Calculated properties

We ran r2SCAN on La2IrTe (R-3m) (remark: without LO-TO splitting) and found that its top optical phonon is 151 cm⁻¹. We ran r2SCAN on CaGe4O9 (C2) (+1% biaxial strain in the (010) plane, other dimensions held) (remark: without LO-TO splitting) and found that its top optical phonon is 888 cm⁻¹. When CdGa₄Bi₄Te (No. 160) ((112̄0) biaxial strain, ε = +3%) is calculated with PET-OMat-S+D3(BJ) (machine-learned potential) (remark: without LO-TO splitting), the top optical phonon is 178 cm⁻¹. We ran SevenNet-l3i5 (machine-learned potential) on InAl₂ (No. 12) (remark: without LO-TO splitting) and found that its top optical phonon is 209 cm⁻¹. We ran r2SCAN on MgCdSeTe (No. 160) (remark: without LO-TO splitting) and found that its top optical phonon is 241 cm⁻¹. When PdTl₂F₆ (No. 225) (-2.25% axial strain in the [110] direction) is calculated with r2SCAN (remark: without LO-TO splitting), the top optical phonon is 592 cm⁻¹. When Cd5Se4Te (R3m) is calculated with HSE06 (remark: without LO-TO splitting), the top optical phonon is 197 cm⁻¹. We ran PBEsol on TiSiC2 (P63mc) (remark: without LO-TO splitting) and found that its top optical phonon is 790 cm⁻¹. We ran r2SCAN on In2AlBAs4 (Amm2) (at 3 GPa) (remark: without LO-TO splitting) and found that its top optical phonon is 546 cm⁻¹. We ran GAM on CuF₃ (No. 182) (remark: without LO-TO splitting) and found that its top optical phonon is 462 cm⁻¹. When Mg₃NBi (No. 221) is calculated with LDA (remark: without LO-TO splitting), the top optical phonon is 431 cm⁻¹. When BaAu2Ga2 (I4/mmm) (+1.5% uniaxial strain along [001]) is calculated with r2SCAN (remark: without LO-TO splitting), the top optical phonon is 161 cm⁻¹. We ran rVV10 on Mo₃S₃Se₂Te (No. 156) (remark: without LO-TO splitting) and found that its top optical phonon is 363 cm⁻¹. We ran r²SCAN+D3(BJ) on SrBiPO₆ (No. 149) (remark: without LO-TO splitting) and found that its top optical phonon is 723 cm⁻¹. When Ag₅Pt (No. 65) is calculated with r2SCAN (remark: without LO-TO splitting), the top optical phonon is 172 cm⁻¹. We ran PBEsol on GaAlPSb (Pmm2) (+1% biaxial strain in the (010) plane) (remark: without LO-TO splitting) and found that its top optical phonon is 391 cm⁻¹.